Simulation summary

Q: What does r²SCAN give for Y3AuO (Cmcm)?
A: The mean Y Bader volume is 17.7 Å^3, the mean Au Bader volume is 37.3 Å^3 and the mean O Bader volume is 14.2 Å^3.

Q: What does r²SCAN give for CaAu8In2 (C2/m)?
A: The mean Ca Bader volume is 11.7 Å^3, the mean Au Bader volume is 20.7 Å^3 and the mean In Bader volume is 16.1 Å^3.